Simulation summary

Crystal & Symmetry & Functional & Conduction-band density-of-states effective mass [m₀] & N$_{C}$ (300 K) [cm^-3] & CB1–CB2 separation [eV] & Hole effective mass [m₀] & Hole density-of-states effective mass [m₀] & Effective DOS N$_{v}$ (T = 300 K) [cm^-3] \\
\hline
C11H17F3N2O2 & P-1 & r²SCAN+rVV10 & 5.8 & 3.5e+20 & 0.20 & 4.0 & 4.7 & 2.6e+20 \\